First-principles data

- La3Sc3As2S [Cm]: SevenNet-l3i5 (machine-learned potential) (remark: doubtful: the cell and its end members may not have kept one structure) ΔE_mix vs. C2/m Sc₆As₂S and C2/m La₆As₂S 28.62 meV/atom
- Rh1 Ru1 Zr2 [Amm2, no. 38]: PET-OMAD-S (machine-learned potential) bulk elastic modulus 170 GPa
- Al1 Ta2 W1 [P4/mmm, no. 123], (110) surface, 7.0 Å film: vdW-DF3-opt2 theoretical bandgap energy 0.00 eV
- Al5 Ni4 Ti1 [P4/mmm, no. 123], (110) surface, 8.0 Å film: DFT (r2SCAN) theoretical bandgap energy 0.00 eV
- Co5 Mo1 Ti6 [Immm, no. 71]: DFT (PBEsol) lattice parameter along the a axis 4.189 angstrom, b 5.964 angstrom, c lattice constant 12.56 angstrom
- Au1 Ga2 Pt1 [P3̄m1, no. 164], Cu_{Au} defect, 1 in 9: DFT (PBEsol) energy of substitution 0.50 eV
- Ir1 Pd5 [P6̄m2, no. 187], (112̄0) surface, 4.1 Å film: r2SCAN+SOC WF 4.70 eV
- InSe [Cm]: MACE-MPA-0+D3(BJ) (machine-learned potential) volume per atom 30.2 Å^3/atom
- ordered Hf₀.₇₅Zr₀.₂₅S₀.₅Se₁.₅ [Pm, no. 6], freestanding sheet, 2 layers: DFT-LDA electron affinity 5.41 eV
- Ag1 Y5 Zn2 [Fmmm, no. 69], Ca_{Y} defect (15-fold site), 1 in 20: HSE12 mean density of states in a window of roughly ±0.4 eV centred on EF 0.727 states/eV per atom
- Cl1 La1 Se1 [Pnma, no. 62], (100) surface, 15.0 Å film: SevenNet-l3i5 (machine-learned potential) surface energy σ 0.57 J/m2
- Hf1 Mg1 Sc1, (100) slab, about 8 Å thick: DFT (PBEsol) mean density of states in a window of roughly ±0.2 eV centred on EF 1.254 states/eV per atom
- Nb3Pd [Cmmm], (010) surface, 6.6 Å film: PBEsol+DMFT maximum long-time d-shell magnetic moment in the paramagnetic phase 0.241 Bohr magnetons, largest instantaneous d-electron local moment 1.817 Bohr magnetons, effective mass enhancement 1.158
- Cu3 Ni1 Pt1 [Imm2, no. 44], (010) surface, 5.3 Å film: DFT (r2SCAN) WF 4.88 eV
- Hf2ZrPd9 [P4/mmm], neutral H interstitial, 24-atom cell, from the pure elements: r2SCAN+SOC (remark: doubtful: it includes the strain energy of another functional's geometry) E_f 0.70 eV
- Ir3 O8 Ti1 [R3̄, no. 148], Cl_{O} defect (next to 3 Ir), 1 in 16: DFT (PBEsol) energy of substitution 2.82 eV
- ordered Hf₀.₅Zr₀.₅Ga [I4₁md, no. 109]: MACE-MPA-0 (machine-learned potential) formation energy per atom -0.59 eV/atom
- Se1 Te2 Zn3 [Pmm2, no. 25], As_{Te} defect (site 2 of 3), 1 in 8: DFT (PBEsol) energy of substitution 1.17 eV
- MgAgSn [F-43m], (110) surface, 9.1 Å film: DFT (PBEsol) WF 4.35 eV
- Mn1 S4 Yb2 [I4₁/amd, no. 141], O_{S} defect, 1 in 16: DFT (r2SCAN) (remark: 4f moments left out) mean density of states in a window of roughly ±0.4 eV centred on EF 0.000 states/eV per atom, net magnetic moment of the simulation cell (spin only) 20 Bohr magnetons, max. atomic spin moment ms 4.452 Bohr magnetons
- Au1 Se5 Y6 [C2/m, no. 12]: PET-MAD-S 1.6 (machine-learned potential) (remark: without LO-TO splitting) maximum zone-center phonon frequency (no LO-TO splitting) 174 cm^-1
- Fe1 Sc1 Si2 Zr1 [C2/m, no. 12]: hybrid DFT (HSE06) mean density of states in a window of roughly ±0.4 eV centred on EF 0.426 states/eV per atom
- Ca3 Mn1 N3 [Cmcm, no. 63], O_{N} defect (5-fold site), 1 in 12: DFT (PBEsol) energy of substitution -2.61 eV
- Nb3 V1 [Fm3̄m, no. 225], (110) surface, 6.8 Å film: optB88-vdW (remark: doubtful: it includes the strain energy of another functional's geometry) surface energy σ 2.35 J/m2